DFT results

dissociation of gaseous Se(CF3)Cl⁻ into SeCl⁻ and CF3; ωB97M-V//ωB97X-D3(BJ) (remark: not checked against measurements); 0 K dissociation energy 2.22 eV
gas-phase dissociation GeMeF⁻ → GeMe⁻ + F; ωB97M-V//ωB97X-D3(BJ) (remark: not checked against measurements); 0 K dissociation energy 5.32 eV
dissociation of gaseous MgF(OH)⁻ into MgF⁻ and OH; ωB97M-V//ωB97X-D3(BJ) (remark: not checked against measurements); 0 K dissociation energy 3.63 eV
reaction Mo(CO)5(PH3)⁺(g) → Mo(CO)5(g) + PH3⁺(g); ωB97M-V//ωB97X-D3(BJ) (remark: not checked against measurements; far from the other functionals); 0 K dissociation energy 3.74 eV
SiH2(CF3)⁻ + H dissociation channel of isolated SiH3(CF3)⁻; ωB97M-V//ωB97X-D3(BJ) (remark: not checked against measurements; the ion is at best metastable); 0 K dissociation energy 1.19 eV
the gas-phase dissociation Se(NH2)(NEtMe)⁺ → Se(NEtMe)⁺ + NH2; ωB97M-V//ωB97X-D3(BJ) (remark: not checked against measurements; the ion is at best metastable); 0 K dissociation energy 2.51 eV
gas-phase dissociation HfCl3(NEt2)⁺ → HfCl3 + NEt2⁺ (rearranged); ωB97M-V//ωB97X-D3(BJ) (remark: not checked against measurements); 0 K dissociation energy 0.99 eV
the gas-phase dissociation NbI⁺ → Nb⁺ + I; ωB97M-V//ωB97X-D3(BJ) (remark: not checked against measurements; includes a large, rough spin-orbit shift; an atom's spin-orbit lowering may be too small); 0 K dissociation energy 2.62 eV
dissociation of gaseous AlFCl2⁺ into AlFCl and Cl⁺; ωB97M-V//ωB97X-D3(BJ) (remark: not checked against measurements); 0 K dissociation energy 6.37 eV
cleavage of free Rh(CO)(PH3)⁺ into Rh(PH3) and CO with the charge remaining on Rh(PH3); ωB97M-V//ωB97X-D3(BJ) (remark: not checked against measurements; a ground state's spin is unsure); 0 K dissociation energy 1.31 eV
gas-phase dissociation InMe2(NSi2H6)⁻ → InMe(NSi2H6) + CH3⁻; ωB97M-V//ωB97X-D3(BJ) (remark: not checked against measurements); 0 K dissociation energy 3.54 eV
WO2F⁻ + F dissociation channel of isolated WO2F2⁻; ωB97M-V//ωB97X-D3(BJ) (remark: not checked against measurements); 0 K dissociation energy 5.22 eV
gas-phase dissociation of the weakly bound complex NHBr⁻ into NBr and H⁻; ωB97M-V//ωB97X-D3(BJ) (remark: not checked against measurements); 0 K dissociation energy 4.27 eV
gas-phase dissociation HfPh(OMe)3⁻ → Hf(OMe)3 + Ph⁻; ωB97M-V//ωB97X-D3(BJ) (remark: not checked against measurements; the ion is at best metastable); 0 K dissociation energy 2.32 eV
gas-phase dissociation Hf(NEt2)2⁺ (rearranged) → Hf(NEt2)⁺ + NEt2; ωB97M-V//ωB97X-D3(BJ) (remark: not checked against measurements); 0 K dissociation energy 4.27 eV
the gas-phase dissociation InH2(tBu)⁻ → InH(tBu)⁻ + H; ωB97M-V//ωB97X-D3(BJ) (remark: not checked against measurements); 0 K dissociation energy 2.15 eV